First-principles data

Crystal & Space group & Theory & Theoretical absorption edge offset above Eg [eV] & Absorption threshold for vertical transitions at α = 10 μm⁻¹ [eV] & α_dir(589 nm) [per μm] & Maximum theoretical PV efficiency for a 0.5-micrometer-thick absorber (direct absorption only) [%] \\
\hline
Ag3Mn(IO3)6 & P-1 & r²SCAN shifted to the HSE06 gap & 0.15 & 4.38 & 0.00 & 10.1 \\